* C₁₈H₁₆N₂O (space group P1̄): r2SCAN+rVV10 electron mass (at 11° from the normal to the ac plane) 1.6 m_e, electron mass (at 10° from a) 2.6 m_e, electron mass (at 8° from the normal to the ab plane) 26 m_e
* C₆H₅N₅ (space group Cc): r2SCAN+rVV10 electron mass (at 5° from the normal to the bc plane) 3.7 m_e, electron mass (along b) 4.1 m_e, electron mass (at 5° from c) 16 m_e
* NpMoO₄(OH)₂ (space group P1̄): r2SCAN electron mass (at 17° from [1−11]) 2.2 m_e, electron mass (at 17° from [11−1]) 2.4 m_e, electron mass (at 12° from [1−1−1]) 7.6 m_e
* Ag5PS4Br2 (space group Amm2): r2SCAN electron mass (along b) 0.20 m_e, electron mass (along c) 0.27 m_e, electron mass (along a) 0.31 m_e
* CsAsIF₃ (space group C2/m): r2SCAN electron mass (at 10° from c) 0.72 m_e, electron mass (along b) 0.92 m_e, electron mass (at 10° from the normal to the bc plane) 4.2 m_e
* ZnAu₂(CN)₈·8H₂O (space group P1̄): r2SCAN+rVV10 electron mass (at 9° from b) 1.4 m_e, electron mass (at 18° from the normal to the bc plane) 4.2 m_e
* Ba₂HfP₂N₆ (space group R3̄m): r2SCAN electron mass (in the ab plane) 0.50 m_e, electron mass (along c) 1.5 m_e
* PtU2S4 (space group Fdd2): r2SCAN electron mass (along b) 2.6 m_e, electron mass (along c) 3.7 m_e, electron mass (along a) 4.5 m_e
* CsBiCrCl6 (space group C2): r2SCAN+U+rVV10 electron mass (at 21° from [101]) 4.1 m_e, electron mass (along b) 6.9 m_e, electron mass (at 16° from [10−1]) 13 m_e
* C10H6Br2O2S3 (space group P-1): r2SCAN+rVV10 electron mass (at 23° from [11−1]) 2.4 m_e, electron mass (at 9° from [1−10]) 5.4 m_e, electron mass (at 25° from [111]) 19 m_e
* K3AlS3 (space group C2/m): r2SCAN+rVV10 electron mass (at 11° from [10−1]) 0.38 m_e, electron mass (at 18° from [101]) 0.41 m_e, electron mass (along b) 0.42 m_e
* Ba5SeS4 (space group Immm): r2SCAN+rVV10 electron mass (along b) 0.43 m_e, electron mass (along a) 0.45 m_e, electron mass (along c) 0.47 m_e
* BaSi₇N₁₀ (space group Pc): r2SCAN electron mass (along b) 0.54 m_e, electron mass (at 8° from a) 0.66 m_e, electron mass (at 8° from the normal to the ab plane) 1.9 m_e
* C₂₈H₂₈MnN₆O₁₂ (space group P1̄): r2SCAN+rVV10 electron mass (at 19° from the normal to the ab plane) 3.6 m_e, electron mass (at 17° from a) 8.5 m_e
* C3H10CuO8 (space group P-1): r2SCAN+rVV10 electron mass (at 2° from a) 49 m_e
* Li₄FeNbO₆ (space group C2): r2SCAN+U electron mass (along b) 9.3 m_e, electron mass (along a) 17 m_e, electron mass (normal to the ab plane) 21 m_e